DFT results

Sc4O in Cmce, point defect V_Sc^0, lattice site 8e, (x, y, z) = (0.25, 0.07, 0.25), at the Sc-rich chemical potential by r2SCAN meta-GGA -> energy of formation 1.9 eV
Ca5Ir in Pnma, point defect V_Ir^0, in the iridium-rich limit by r2SCAN meta-GGA -> energy of formation 1.7 eV
TbAgAs2 in Pnma, point defect V_As^0, 4c site (0.0, 0.25, 0.71), under As-rich conditions by r2SCAN meta-GGA -> energy of formation 1.0 eV
Sr2P2S6 in P21/c, point defect V_P^0, in the phosphorus-rich limit by r2SCAN meta-GGA -> energy of formation 3.4 eV
K3Dy2YTe6 in C2/m, point defect V_Te^0, Wyckoff position 4i (0.24, 0, 0.71), Te-rich limit by r²SCAN+rVV10 -> energy of formation 4.5 eV
alpha-CrPO4, point defect V_O^0, O-rich chemical potentials, position 16j, (x, y, z) = (0.22, 0.14, 0.56) by r²SCAN+U -> energy of formation 4.7 eV
B-type AlP3O9 in P21/c, point defect V_Al^0, in the aluminum-rich limit by r2SCAN meta-GGA -> energy of formation 16.0 eV
V2CAs MAX phase, point defect v_V^0, in the vanadium-rich limit by r2SCAN meta-GGA -> energy of formation 3.0 eV
In4Sn3O12 in P1, point defect V_In^0, 1a site (0.09, 0.55, 0.25), In-rich conditions by r2SCAN meta-GGA -> energy of formation 7.9 eV
Ca2RuO4 in Pbca, point defect V_Ca^0, in the calcium-rich limit by r2SCAN meta-GGA -> energy of formation 6.1 eV
MnNb3Se6 in P6322, neutral Mn vacancy, Mn-rich by r2SCAN meta-GGA -> energy of formation 1.3 eV
YAl3N4 in Cm, point defect V_Y^0, in the yttrium-rich limit by r2SCAN meta-GGA -> energy of formation 6.2 eV
ScSiSe3 in R-3, point defect V_Se^0, in the selenium-rich limit by r²SCAN+rVV10 -> energy of formation 3.1 eV
Hf3GeO8 in I-42m, point defect V_O^0, Wyckoff position 8i (0.21, 0.21, 0.41), O-rich limit by r2SCAN meta-GGA -> energy of formation 4.4 eV
ordered Sn0.25Ge0.75 in P-4m2, point defect V_Ge^0, 2g (0, 0.5, 0.27), germanium-rich growth by r2SCAN meta-GGA -> energy of formation 2.0 eV
MnFe3B4 in Pm, point defect V_Fe^0, 1a site (0.26, 0, 0.5), Fe-rich conditions by r2SCAN meta-GGA -> energy of formation 1.8 eV
ordered Ba2AsBr0.75Cl0.25 in R-3m, point defect V_Br^0, in the bromine-rich limit by r²SCAN+rVV10 -> energy of formation 4.3 eV
hollandite-type BaRu6O12, point defect V_Ba^0, 2c site (0.25, 0.25, 0.71), under Ba-rich conditions by r2SCAN meta-GGA -> energy of formation 6.7 eV
LaMgNi4 in F-43m, point defect V_Ni^0, in the nickel-rich limit by r2SCAN meta-GGA -> energy of formation 1.4 eV
Bi2Cu2O2SeS in P4mm, point defect V_Cu^0, in the copper-rich limit by r2SCAN meta-GGA -> energy of formation 0.2 eV
CaCu5-type ThNi5, point defect V_Ni^0, 2c site (1/3, 2/3, 0), Ni-rich conditions by r2SCAN meta-GGA -> energy of formation 1.0 eV
LaAl2Ge2 in P-3m1, point defect V_Ge^0, in the germanium-rich limit by r2SCAN meta-GGA (remark: ends as Al on Ge's site beside a vacancy of Al) -> energy of formation 1.7 eV
defect chalcopyrite ZnAl2Te4, point defect V_Te^0, in the tellurium-rich limit by r²SCAN+rVV10 -> energy of formation 2.9 eV
Mg3Cr2Al18 in Fd-3m, point defect V_Mg^0, 8a site (0.12, 0.12, 0.12), Mg-rich conditions by r2SCAN meta-GGA -> energy of formation 0.3 eV